First-principles data

compound  space group  functional  remark  highest phonon wavenumber at q = 0 (without LO–TO splitting) [cm^-1]
Cd1 Se3 Zn2  P31m  DFT-PBEsol  without LO-TO splitting  223